Simulation summary

crystal; case; theory; remark; result
clean iridium (111) surface; ordered monolayer of the carboxylic acid C12H24O2 (R-COOH → RCOO* + ½ H2, R = undecyl), 3.93 × 10¹⁴ molecules/cm², 1 per cell; optB88-vdW on rev-vdW-DF2 geometries; "not checked against measurements; a thicker slab probably binds a little more strongly"; reaction energy per molecule (from the uncoated surface and the gas, negative if favourable) -2.04 eV
clean nickel (111) surface; ordered monolayer of the thiol C12H10S (R-SH → RS* + ½ H2, R = biphenyl-4-yl), 3.85 × 10¹⁴ molecules/cm², 2 per cell; optB88-vdW on rev-vdW-DF2 geometries; not checked against measurements; reaction energy per molecule (from the uncoated surface and the gas, negative if favourable) -2.52 eV
clean titanium (0001) surface; ordered monolayer of the thiol C12H26S (R-SH → RS* + ½ H2, R = dodecyl), 5.39 × 10¹⁴ molecules/cm², 2 per cell; rev-vdW-DF2; "not checked against measurements; r2SCAN+rVV10's magnetism here may be an artefact; without spin, though the layer may be magnetic"; "reaction energy per molecule (from the uncoated surface and the gas, negative if favourable) -3.72 eV; reaction energy per area (from the uncoated surface and the gas, negative if favourable) -20.0 eV/nm²"
clean AlN(101̄0) surface; ordered monolayer of the thiol C11H24S (R-SH → RS* + H*, R = undecyl, H* on a surface anion), 3.24 × 10¹⁴ molecules/cm², 1 per cell; BEEF-vdW on rev-vdW-DF2 geometries; not checked against measurements; reaction energy per molecule (from the uncoated surface and the gas, negative if favourable) -3.57 eV
bare anatase TiO2(101); ordered monolayer of the carboxylic acid C12H24O3 (R-COOH → RCOO* + H*, R = 11-hydroxyundecyl, H* on a surface anion), 3.45 molecules per nm², 2 per cell; r2SCAN+rVV10 on rev-vdW-DF2 geometries; not checked against measurements; reaction energy per molecule (from the uncoated surface and the gas, negative if favourable) -2.31 eV
bare rutile SnO₂(110); ordered monolayer of the phosphonic acid C6H6F9O3P (R-PO(OH)2 → RPO3H* + H*, R = 1H,1H,2H,2H-perfluorohexyl, H* on a surface anion), 2.33 × 10¹⁴ molecules/cm², 1 per cell; BEEF-vdW on rev-vdW-DF2 geometries; "not checked against measurements; sensitive to the slab's thickness; protons moved, so the layer isn't quite the equation's product"; reaction energy per molecule (from the uncoated surface and the gas, negative if favourable) -3.58 eV
bare Au(111); ordered monolayer of the thiol C6H5F9S (R-SH → RS* + ½ H2, R = 1H,1H,2H,2H-perfluorohexyl), 2.29 molecules per nm², 1 per cell; BEEF-vdW on rev-vdW-DF2 geometries; "not checked against measurements; without the metal adatoms that real thiolates bind; without the herringbone reconstruction"; reaction energy per molecule (from the uncoated surface and the gas, negative if favourable) -0.58 eV
clean NiAl(110) surface; ordered monolayer of the alcohol C8H18O (R-OH → RO* + ½ H2, R = octyl), 4.33 × 10¹⁴ molecules/cm², 1 per cell; rev-vdW-DF2; not checked against measurements; "reaction energy per molecule (from the uncoated surface and the gas, negative if favourable) -1.56 eV; reaction energy per area (from the uncoated surface and the gas, negative if favourable) -6.8 eV/nm²; work function of the uncoated surface 4.91 eV"